DFT results

Calculations on Be3MgO4 (space group No. 121) with r2SCAN+rVV10 yield an elastic modulus C33 of 250.2 GPa, an elastic modulus C44 of 153.8 GPa, a polycrystalline Poisson's ratio ν (Hill average) of 0.269, an aggregate compressional wave velocity V_P of 10.54 km/s, a transverse wave speed c_T in a polycrystalline solid of 5.925 km/s and a Debye temperature from elastic constants of 986.0 K. With vdW-DF-C09, we obtain for H2CdO2 (space group No. 164) an elastic modulus C33 of 71.86 GPa, an elastic modulus C44 of 24.55 GPa and a polycrystalline Poisson's ratio ν (Hill average) of 0.305. With LDA, we obtain for wurtzite SiGe (space group No. 186) an elastic modulus C33 of 205.1 GPa, an elastic modulus C44 of 49.24 GPa, a polycrystalline Poisson's ratio ν (Hill average) of 0.209, a calculated Vickers hardness (empirical relation) of 9.386 GPa, an aggregate compressional wave velocity V_P of 6.445 km/s and a transverse wave speed c_T in a polycrystalline solid of 3.910 km/s. With PBE, we obtain for InGa3P4 (space group P3m1) an elastic modulus C33 of 160.5 GPa, an elastic modulus C44 of 35.69 GPa, a polycrystalline Poisson's ratio ν (Hill average) of 0.245, a calculated Vickers hardness (empirical relation) of 6.550 GPa, an aggregate compressional wave velocity V_P of 5.537 km/s and a transverse wave speed c_T in a polycrystalline solid of 3.220 km/s.